Calculated properties

compound & space group & case & functional & remark & result \\
\hline
AbA BcB AbA BaB AbA polytype of 5-layer WS₂ & - & sites lettered from the bottom, anions in capitals & r2SCAN+rVV10 & not checked against measurements & mean electrostatic potential at the atomic positions in layer 5 referenced to that in layer 4 (bottom layer counted first) -6.9 mV; sheet density of electrons donated by layer 4 to layer 5 above 0.07 ×10¹² cm⁻² \\
α-GaN & - & Cd substituting for Ga & HSE06 & a further charge may be stable; not checked against measurements & highest thermodynamically stable charge state 0.00 e; lower limit of the stable charge states -1 e \\
single gas-phase pair of neutral V and Bi atoms & - & lowest electronic state found, head-on collision, by centre-of-mass energy & scalar-relativistic CCSD(T) & not checked against measurements; lacks spin-orbit coupling, which matters here; less sure, as one determinant describes the pair poorly & r_min at 30 eV 1.469 angstrom \\
gas-phase reaction SiH3F → SiH3 + F & - & - & CCSD(T)//PBE0-D3(BJ) & - & BDE_298 626.1 kJ mol⁻¹ \\
clean RuAl(110) & - & surface Al atom (bonded to 6 Ru and 4 Al, and to Zr of the adsorbate; level with the adsorbate-free surface's top heavy atom) beside intact adsorbed Zr(NMe2)4, coverage 1.00 per nm² & RPBE ΔSCF on r2SCAN+rVV10 geometries & its lab check passed, but had no case like this & binding energy offset of the aluminum 2p3/2 photoemission peak from the substrate's own peak 0.21 eV \\
bare Pnma-NiSi(010) (shortest cell edge along b) & - & C atom (bonded to H, C and S, and to Si of the surface) of intact adsorbed thiophene, coverage 0.89 per nm² & r2SCAN on r2SCAN+rVV10 geometries & the thin slab distorts; the surface is metastable, as it has a lower form & net Bader charge of the carbon atom in the ground state -0.64 e; net Bader charge of the core-ionized carbon atom, core-hole charge included -1.23 e; ΔN_Bader of the adsorbate (core-hole state minus ground state, overestimates charge transfer) 0.71 \\
the aqueous cleavage of the Sn-O bond of Sn(CH3)(OH)2-OSn(OH)2CH3 (a cluster model of a tin-oxo resist) by acid hydrolysis with H3O⁺ & - & 3 further explicit waters, etchant at 1 mol/L, hydrolysis & r2SCAN-D4/SMD//B3LYP-D4 & this method missed its lab check; no saddle was found, so a constrained structure stands in for it; includes the metal's uptake of water; the metal may hold too few waters; forms with a further bridge, which can be much lower, were left out & Gibbs free energy of activation for Sn–O bond cleavage at 25 °C relative to the separated reactants -17.9 kJ mol⁻¹ \\
antiparallel bilayer of HfS2 on ZrS2 midway between AbC AcB and AbC BaC stacking & - & sites lettered from the bottom, anions in capitals, strained to a common lattice & HSE06-D3(BJ) on r2SCAN+rVV10 geometries & not checked against measurements; sensitive to the layer spacing, which this method didn't relax & total energy relative to the AbC AcB stacking 20.10 meV per unit cell \\
bare W(110) & - & reaction Si2Cl6 → Si2Cl5* + Cl* at a full inhibitor layer of (dimethylamino)trimethylsilane (bound by SiMe3(NMe2) → SiC5H14N* + ½ H2; 2.0 per nm²), 1.48 nm² cell & optB88-vdW//r2SCAN+rVV10 & not checked against measurements; other bonds change too; the inhibitors move aside, over an unknown barrier & reaction energy from the separated reactants to the adsorbed products -3.18 eV \\
clean (0001) surface of cobalt & - & reaction HfCl4 → HfCl3* + Cl* at a full inhibitor layer of ethanol (bound by EtOH → C2H5O* + ½ H2; 5.4 per nm²), 1.47 nm² cell & rev-vdW-DF2//r2SCAN+rVV10 & not checked against measurements; the inhibitors move aside, over an unknown barrier & reaction energy from the separated reactants to the adsorbed products -0.48 eV \\
an isolated pair of neutral Mg and Cr atoms & - & lowest electronic state found, spin-unrestricted & scalar-relativistic ωB97M-V & unlike r2SCAN's & net number of unpaired electrons at 1.3 Å 2; net number of unpaired electrons at 1.4 Å 6; net number of unpaired electrons at 1.5 Å 6 \\
Σ35 (513)[11-2] symmetric tilt grain boundary in fcc Ag & - & - & RPBE & the same calculation in r2SCAN missed its lab check & grain boundary energy 0.358 J/m2 \\
clean (100) surface of copper & - & MoOCl4 adsorbed, 1.01 nm² cell & transition-state theory on r2SCAN+rVV10 & a structure isn't fully relaxed & Arrhenius E_des for intact molecular desorption at 250 °C 3.55 eV; log10 of the prefactor of molecular desorption in s⁻¹ at 250 °C 17.4; log10 of the molecular desorption rate constant in s⁻¹ at 150 °C -24.9; log10 of the molecular desorption rate constant in s⁻¹ at 250 °C -16.8; log10 of the molecular desorption rate constant in s⁻¹ at 350 °C -11.3; log10 of the molecular desorption rate constant in s⁻¹ at 450 °C -7.4 \\
a-Al₂O₃ (7.2 OH/nm²) & - & reaction AlMe3 → AlMe2* + Me* (AlMe3 = trimethylaluminium) at a full inhibitor layer of acetic acid (bound by AcOH + OH* → C2H3O2* + H2O; 5.4 per nm²), less one molecule per cell,, 1.11 nm² cell & HSE06-D3(BJ)//r2SCAN+rVV10 & not checked against measurements; from a constrained structure, not a true saddle; one patch of a glass that a learned potential made; the reference layer relaxed to a lower form; the slab has a lower form & transition-state level, with the zero of energy at the separated reactants 0.86 eV; activation barrier from the adsorbed state 2.33 eV; shift of the transition-state energy by the inhibitor, inhibited less uninhibited surface, each at its best site 2.18 eV \\
the reaction cyclo[C(C)CCHCHCHCH]* → cyclo[C(C)CCCHCHCH]* + H* on Ru(10-15) & - & - & harmonic transition-state theory on r2SCAN+rVV10//rev-vdW-DF2 & the same calculation in rev-vdW-DF2 missed its lab check on barriers & log10(kf/s⁻¹) at 200 °C 1.9; log10(kf/s⁻¹) at 300 °C 4.0; log10(kf/s⁻¹) at 400 °C 5.4; log10(k_rev/s⁻¹) at 300 °C, per site at unit coverages 5.7 \\
MoP & P-6m2 & free-standing 0.92 nm diameter [10-10] nanowire, 26 atoms per repeat, as Mo13P13 & r2SCAN & - & fraction of bulk bonds broken in the ideal cut (bond cutoff 2.94 Å) 27 %; proportion of under-coordinated atoms in the unrelaxed, as-cut geometry 69 % \\
InGaZnO₄ & P2/m, #10 & Cr substituting for Ga, with its cations ordered, net spin 2 μB at charge +1 and 3 μB at charge 0 & HSE06 + one-dimensional multiphonon theory & such values missed their lab check badly, and real capture can be far faster & hole trapping cross-section at room temperature, direct multiphonon mechanism, trap charge 0 before capture 1.8e-16 cm²; hole trapping cross-section at 150 K, direct multiphonon mechanism, trap charge 0 before capture 1.1e-16 cm²; hole trapping cross-section at 450 K, direct multiphonon mechanism, trap charge 0 before capture 2.8e-16 cm²; direct multiphonon hole capture coefficient at room temperature for the defect in charge state 0 1.5e-09 cm³/s; activation energy of the hole capture cross section near 300 K for charge state 0 0.03 eV \\
Mo & Im3̄m, #229 & substitutional Nb on the Mo site at the 1/2⟨111⟩ edge dislocation, Burgers vector 1/2⟨111⟩, line along ⟨112⟩, glide plane (110), one defect per 7.7 Å of line & PBEsol & the same calculation in r2SCAN missed its lab check in other metals & defect–dislocation binding energy, positive for attraction 0.30 eV \\
gas-phase TaF₅···AlH(CH₃)₂ adduct formed prior to ligand exchange to TaHF₄ and Al(CH₃)₂F & - & singlet & ωB97X-D3(BJ) & - & Ta–F separation for the bond that undergoes scission in the reaction 2.08 angstrom; bond order (Mayer) of the Ta–F bond broken on going from reactants to products 0.48; Al–H separation for the bond that undergoes scission in the reaction 1.58 angstrom; bond order (Mayer) of the Al–H bond broken on going from reactants to products 0.96; Ta-H bond distance (bond that forms during the reaction) 4.00 angstrom; MBO(Ta–H) for the bond formed during the reaction 0.00 \\
reaction Al(dmap)(CH3)* → Al(CH3)* + dmap* on Al-terminated θ-CuAl2(001) & - & dmap: 1-dimethylamino-2-propoxide & r2SCAN+rVV10//rev-vdW-DF2 & this method puts whole depositions too far uphill & ΔE_rxn (species adsorbed separately) 0.01 eV \\
a-In–Ga–Zn–O with cation ratio In:Ga:Zn = 10:1:1 & - & O atom (bonded to 2 In, 1 Ga and 1 Zn; 3.52 Å from the defect) at an O vacancy (charge +2; the missing O was bonded to 2 In, 1 Ga and 1 Zn; nearest metals Zn at 1.9 Å, In at 2.3 Å, In at 2.5 Å, Ga at 2.5 Å and Ga at 3.6 Å) & LAK on r2SCAN geometries & such values missed their lab check; a learned potential made the glass & ¹⁷O quadrupolar coupling constant C_Q 2.64 MHz \\
CH₃NCH₂ on Si-terminated NbSi₂(101̄2) & - & - & rev-vdW-DF2 & this method missed its lab check & adsorption energy E_ads (negative = bound) -1.84 eV; E_f [CH₄(g)/NH₃(g)/H₂(g) reference] 1.26 eV \\
HfSiO₄ & I4₁/amd, #141 & Mg substituting for Hf & DD-RSH-CAM & this charge state isn't settled & Mg–O nearest-neighbour bond length for charge +2 1.86 angstrom; distance of the Mg atom from the lattice site, charge +2 0.53 angstrom; Mg–O nearest-neighbour bond length for charge 0 2.00 angstrom; distance of the Mg atom from the lattice site, charge 0 0.33 angstrom; Mg–O nearest-neighbour bond length for charge -2 2.14 angstrom; distance of the Mg atom from the lattice site, charge -2 0.00 angstrom \\
Si0.5Ge0.5(100)-(2×1), with one H on each dimer atom & - & etch step (*Ge)2SiF2 + HF(g) → (*Ge)SiF3 + *GeH (HF breaking the Si-Ge back bond; once the site has reacted with 1 HF), at a site where one Si atom starts bonded to F at 1.60, F at 1.60, Ge at 2.37, Ge at 2.37 Å, 1.22 nm² cell & r2SCAN+rVV10 & one random arrangement of the alloy & bond distance of the new Si–F bond in the final state 1.58 angstrom; bond distance of the new Ge–H bond in the final state 1.54 angstrom \\
w-GaN:Yb with Yb at 25% of cation sites & - & stress-free, one quasi-random Ga36Yb12N48 cell, uniform polarization reversal through the layered hexagonal structure & r2SCAN+rVV10 & not checked against measurements & barrier height for polarization switching 299.8 meV per formula unit; total energy change on polarization reversal with the dopant configuration frozen 7.6 meV per formula unit; Ps along c (ΔP/2) 115.8 μC cm⁻² \\
transition state of the gas-phase reaction CoCp(CO) + C6H5OH → CoH(OC6H5)Cp(CO) & - & triplet path; second reactant: a molecular model of a phenolic hydroxyl; surface modeled: an oxidised carbon mask, or a resist & ωB97X-D3(BJ) & - & breaking hydrogen–oxygen bond distance 1.60 angstrom; breaking-bond H-O MBO 0.17; Co···H separation in the nascent bond 1.47 angstrom; BO_Mayer(Co–H) of the forming bond 0.65; Co···O separation in the nascent bond 1.95 angstrom; BO_Mayer(Co–O) of the forming bond 0.64 \\
gaseous MoO2ClI⁻ & - & doublet, anion of: chloroiododioxomolybdenum & ωB97X-D3(BJ) & - & central atom–ligand distance d(Mo–O) 1.697 angstrom; r(Mo-Cl) 2.348 angstrom; r(Mo-I) 2.677 angstrom; θ_Cl-Mo-I 96 deg; θ_Cl-Mo-O 111 deg; θ_I-Mo-O 110 deg \\
amorphous SiO₂ with a surface OH density of 4.1 nm⁻² & - & band of the O-H stretch of hydrogen-bonded OH bonded to Si (the higher in wavenumber of 2 such; one mode per cell) at the reacting site before the step O-H* + O-SiCl3* → (O)2SiCl2* + HCl (earlier: SiCl4 binds at O-H and loses Cl as HCl), 1.5 nm² cell & r2SCAN+rVV10 & not checked against measurements; one small patch, and a learned potential made the glass & out-of-plane IR intensity per cell 32 km/mol \\
hydroxylated h-La₂O₃(0001) (10.0 OH nm⁻²) & - & band of the O-H stretch of OH bonded to two La (mixed with the O-H stretch of OH bonded to three La; one mode per cell), 1.2 nm² cell & PBEsol & not checked against measurements; one of several forms of this termination & out-of-plane IR intensity per cell 0.1 km/mol \\
Si segregant at the Al-terminated Rh(111)/α-Al₂O₃(0001) coincidence interface & - & substituting on the most open Rh site, one solute atom per 0.75 nm², matched at 3:1 surface cells, rotated by 30°, Al2O3 strained by -2.2% and -2.2% & r2SCAN & not checked against measurements; an idealized interface, with no sites tried inside the Al2O3; the cell's two interfaces act on each other across the thin layer; the host has moments that may be an artifact & impurity segregation energy with respect to the substitutional position in bulk Rh (negative = attractive) -0.21 eV \\
gaseous CH2I & - & name: iodomethyl radical & PBE0-D3(BJ)//ωB97X-D3(BJ) & - & adiabatic ionization energy 8.47 eV \\
Si_Al at the 180° (213̄0) domain wall in wurtzite AlN & - & an IDB* with a kink every 2½ cells, whose step moves those kinks, at +4% biaxial strain across the polar axis, charge +1, one defect per 83 Å² of wall & PBEsol on r2SCAN+rVV10 geometries & not checked against measurements; uncorrected for its images' field, which can attract the wall & energy barrier for the domain wall to step through the defect in the easier direction 1.092 eV; harder-direction activation barrier for a domain-wall step across the defect 1.094 eV; maximum cumulative energy rise as the domain wall passes the defect, easier direction 1.149 eV; overall barrier to wall passage through the defect, higher-barrier direction 1.195 eV \\